First-principles data

interstitially incorporated C close to where the SiO2 film meets the 4H-SiC(1-100) substrate, within the a-SiO2 film, 1.0 Å away from interface no. 2, (1 C, 3 Si)-coordinated at net charge +2, (1 C, 2 Si)-coordinated at net charge -2 by HSE06 (remark: one site in one model; a metastable level; its depth differs with its charge; this method missed its lab check; includes rebonding) -> optical transition level for charge +2 → +1 above EV of 4H-SiC 1.98 eV, structural relaxation energy after vertical charging, q = +2 to q = +1 1.56 eV, 1D configuration coordinate offset ΔQ, charge states +2/+1 2.1 amu^½ Å